Computed values

the reaction SiH3Cl* → SiH2Cl* + H* on Si-terminated Mo5Si3(110); harmonic transition-state theory on rev-vdW-DF2 (remark: this method missed its lab check on barriers; the barrier may be too low, as DFT didn't follow the whole path; it probably has a faster way to split); log10(k1/s⁻¹), forward step, T = 200 °C: 12.7; log10(k1/s⁻¹), forward step, T = 300 °C: 12.7; log10(k1/s⁻¹), forward step, T = 400 °C: 12.7; log₁₀(k_−1/s⁻¹), reverse step, per site with θ = 1 for each reacting adsorbate, T = 300 °C: 6.4; log10 of the fraction of gas-phase collisions with the surface that lead to reaction at 300 °C: 0.0
reaction PhEt* → cyclo[C(CHCH3)CHCHCHCHCH]* + H* on Ru(0001), PhEt: ethylbenzene; harmonic transition-state theory on optB88-vdW//rev-vdW-DF2 (remark: the same calculation in rev-vdW-DF2 missed its lab check on barriers); log10(k1/s⁻¹), forward step, T = 200 °C: 11.0; log10(k1/s⁻¹), forward step, T = 300 °C: 11.2; log10(k1/s⁻¹), forward step, T = 400 °C: 11.4; log₁₀(k_−1/s⁻¹), reverse step, per site with θ = 1 for each reacting adsorbate, T = 300 °C: 6.3; log10 of the fraction of gas-phase collisions with the surface that lead to reaction at 300 °C: 0.0
CH3CH(CH3)CH3* → CH3CH(CH2)CH3* + H* on Al/Rh-terminated RhAl(110); harmonic transition-state theory on rev-vdW-DF2 (remark: this method missed its lab check on barriers); log10(k1/s⁻¹), forward step, T = 200 °C: 3.9; log10(k1/s⁻¹), forward step, T = 300 °C: 5.4; log10(k1/s⁻¹), forward step, T = 400 °C: 6.5; log₁₀(k_−1/s⁻¹), reverse step, per site with θ = 1 for each reacting adsorbate, T = 300 °C: 8.4; log10 of the fraction of gas-phase collisions with the surface that lead to reaction at 300 °C: -6.0
dissociation of adsorbed CH3CH2O into adsorbed CH3CHO and H on Rh(111); harmonic transition-state theory on RPBE//rev-vdW-DF2; log10(k1/s⁻¹), forward step, T = 200 °C: 6.7; log10(k1/s⁻¹), forward step, T = 300 °C: 7.8; log10(k1/s⁻¹), forward step, T = 400 °C: 8.5; log₁₀(k_−1/s⁻¹), reverse step, per site with θ = 1 for each reacting adsorbate, T = 300 °C: 7.2
reaction Mo((CH3)3CN)2(CH3NCH2)(N(CH3)2)* → Mo((CH3)3CN)2(N(CH3)2)* + CH3NCH2* on Mo(110); harmonic transition-state theory on r²SCAN+rVV10//rev-vdW-DF2 (remark: the same calculation in rev-vdW-DF2 missed its lab check on barriers; the barrier may be too low, as DFT didn't follow the whole path); log10(k1/s⁻¹), forward step, T = 200 °C: 7.4; log10(k1/s⁻¹), forward step, T = 300 °C: 8.3; log10(k1/s⁻¹), forward step, T = 400 °C: 8.9; log₁₀(k_−1/s⁻¹), reverse step, per site with θ = 1 for each reacting adsorbate, T = 300 °C: -1.5
dissociation of adsorbed CHOH into adsorbed HCO and adsorbed H on the Si-terminated (021) surface of C49-TiSi2 (indexed with a < c < b); harmonic transition-state theory on r²SCAN+rVV10//rev-vdW-DF2 (remark: the same calculation in rev-vdW-DF2 missed its lab check on barriers); log10(k1/s⁻¹), forward step, T = 200 °C: 10.2; log10(k1/s⁻¹), forward step, T = 300 °C: 10.7; log10(k1/s⁻¹), forward step, T = 400 °C: 11.1; log₁₀(k_−1/s⁻¹), reverse step, per site with θ = 1 for each reacting adsorbate, T = 300 °C: 3.4
reaction Ru(CH3C(O)CC(CH3)O)(acac)(CO)2* → Ru(acac)(CO)2* + CH3C(O)CC(CH3)O* on Ru/Si-terminated CsCl-type RuSi(110), acac: acetylacetonate; harmonic transition-state theory on r²SCAN+rVV10//rev-vdW-DF2 (remark: the same calculation in rev-vdW-DF2 missed its lab check on barriers); log10(k1/s⁻¹), forward step, T = 200 °C: 12.0; log10(k1/s⁻¹), forward step, T = 300 °C: 12.1; log10(k1/s⁻¹), forward step, T = 400 °C: 12.1; log₁₀(k_−1/s⁻¹), reverse step, per site with θ = 1 for each reacting adsorbate, T = 300 °C: 4.9
CH2NH* → CH2* + NH* step on the Ni/Si-terminated NiSi(010) slab (bulk axes ordered b < a < c); harmonic transition-state theory on rev-vdW-DF2 (remark: this method missed its lab check on barriers); log10(k1/s⁻¹), forward step, T = 200 °C: -3.7; log10(k1/s⁻¹), forward step, T = 300 °C: -0.6; log10(k1/s⁻¹), forward step, T = 400 °C: 1.5; log₁₀(k_−1/s⁻¹), reverse step, per site with θ = 1 for each reacting adsorbate, T = 300 °C: -6.2; log10 of the fraction of gas-phase collisions with the surface that lead to reaction at 300 °C: 0.0
CH3C(CH)CH* → CH2C(CH)CH* + H* on the Si-terminated (10-11) surface of hexagonal MoSi2; harmonic transition-state theory on RPBE//rev-vdW-DF2; log10(k1/s⁻¹), forward step, T = 200 °C: 2.0; log10(k1/s⁻¹), forward step, T = 300 °C: 3.8; log10(k1/s⁻¹), forward step, T = 400 °C: 5.1; log₁₀(k_−1/s⁻¹), reverse step, per site with θ = 1 for each reacting adsorbate, T = 300 °C: 7.2
step in which adsorbed NH3 and adsorbed O react to give adsorbed NH2 and adsorbed OH on Co/Si-terminated CoSi2(110); harmonic transition-state theory on optB88-vdW//rev-vdW-DF2 (remark: the same calculation in rev-vdW-DF2 missed its lab check on barriers; the saddle has no imaginary mode on a rigid slab); lg(kf/s⁻¹) at 200 °C, site-normalised, unit coverages: 3.7; lg(kf/s⁻¹) at 300 °C, site-normalised, unit coverages: 5.2; lg(kf/s⁻¹) at 400 °C, site-normalised, unit coverages: 6.3; log₁₀(k_−1/s⁻¹), reverse step, per site with θ = 1 for each reacting adsorbate, T = 300 °C: 8.6
F–H bond breaking in HF* to yield F* and H* on Si-terminated IrSi(011) (crystal axes b < a < c); harmonic transition-state theory on optB88-vdW//rev-vdW-DF2 (remark: the same calculation in rev-vdW-DF2 missed its lab check on barriers); log10(k1/s⁻¹), forward step, T = 200 °C: 10.0; log10(k1/s⁻¹), forward step, T = 300 °C: 10.2; log10(k1/s⁻¹), forward step, T = 400 °C: 10.4; log₁₀(k_−1/s⁻¹), reverse step, per site with θ = 1 for each reacting adsorbate, T = 300 °C: -3.1; log10 of the fraction of gas-phase collisions with the surface that lead to reaction at 300 °C: -1.1
CH3N* dissociation into CH3* and N* on the N-terminated ε-TaN(10-11) surface; harmonic transition-state theory on RPBE//rev-vdW-DF2; log10(k1/s⁻¹), forward step, T = 200 °C: -2.0; log10(k1/s⁻¹), forward step, T = 300 °C: 0.7; log10(k1/s⁻¹), forward step, T = 400 °C: 2.5; log₁₀(k_−1/s⁻¹), reverse step, per site with θ = 1 for each reacting adsorbate, T = 300 °C: -3.8
HfSi(210) surface reaction CNH2* → CNH* + H* (Si-terminated slab, cell edges b < c < a); harmonic transition-state theory on r²SCAN+rVV10//rev-vdW-DF2 (remark: the same calculation in rev-vdW-DF2 missed its lab check on barriers); log10(k1/s⁻¹), forward step, T = 200 °C: 2.2; log10(k1/s⁻¹), forward step, T = 300 °C: 4.2; log10(k1/s⁻¹), forward step, T = 400 °C: 5.6; log₁₀(k_−1/s⁻¹), reverse step, per site with θ = 1 for each reacting adsorbate, T = 300 °C: 4.9
surface reaction CHCHCHCHC* → CCHCHCHC* + H* on the Al-terminated γ-TiAl(110) surface; harmonic transition-state theory on r²SCAN+rVV10//rev-vdW-DF2 (remark: the same calculation in rev-vdW-DF2 missed its lab check on barriers; the slab's lower magnetic state isn't used); log10(k1/s⁻¹), forward step, T = 200 °C: 10.5; log10(k1/s⁻¹), forward step, T = 300 °C: 10.9; log10(k1/s⁻¹), forward step, T = 400 °C: 11.3; log₁₀(k_−1/s⁻¹), reverse step, per site with θ = 1 for each reacting adsorbate, T = 300 °C: 5.2
CHOH dissociation into CH and OH on the Si-terminated (011) surface of MnP-type RhSi (lattice axes b < a < c); harmonic transition-state theory on r²SCAN+rVV10//rev-vdW-DF2 (remark: the same calculation in rev-vdW-DF2 missed its lab check on barriers); log10(k1/s⁻¹), forward step, T = 200 °C: 7.9; log10(k1/s⁻¹), forward step, T = 300 °C: 8.7; log10(k1/s⁻¹), forward step, T = 400 °C: 9.3; log₁₀(k_−1/s⁻¹), reverse step, per site with θ = 1 for each reacting adsorbate, T = 300 °C: -0.5
the reaction Sc(N(CH3)2)* → Sc(CH3NCH2)* + H* on Al/Sc-terminated Al3Sc(111); harmonic transition-state theory on RPBE//rev-vdW-DF2; log10(k1/s⁻¹), forward step, T = 200 °C: 3.8; log10(k1/s⁻¹), forward step, T = 300 °C: 5.4; log10(k1/s⁻¹), forward step, T = 400 °C: 6.6; log₁₀(k_−1/s⁻¹), reverse step, per site with θ = 1 for each reacting adsorbate, T = 300 °C: 5.7